Computed values

NaIrS2 (R3m)
functional: MVS
CBM effective mass: 0.41 m_e

Na2ZnSiS2Se2 (Fmm2)
functional: PBEsol
CBM effective mass: 0.22 m_e

Sr2CuInO3Se (P4/nmm)
functional: r²SCAN
CBM effective mass: 0.23 m_e

CdSbO2Cl (P2_1/m)
functional: OFR2
CBM effective mass: 0.75 m_e

P8SeS3 (P1)
functional: rVV10
remark: doubtful: the gap is so narrow that the bands may be inverted
CBM effective mass: 0.34 m_e

Tl2PdHgCl6 (C2/m)
functional: TASK
remark: doubtful
CBM effective mass: 1.89 m_e

ordered Hg0.4Zn0.6S0.4Se0.6 (R3m)
functional: r2SCAN+rVV10
CBM effective mass: 0.07 m_e

MgTiRhAl (F-43m)
functional: LDA (VWN)
CBM effective mass: 1.28 m_e

ordered Mg0.5Cd0.5In2O4 (F-43m)
functional: PBEsol
CBM effective mass: 0.20 m_e

Mn2CdHgS3Se (Pm)
functional: r²SCAN
remark: not the ground state
CBM effective mass: 0.10 m_e

SrPtO3 (Cmcm)
functional: r²SCAN
CBM effective mass: 1.30 m_e

Ba2CaV2O8 (R-3m)
functional: r2SCAN+D3(BJ)
CBM effective mass: 1.98 m_e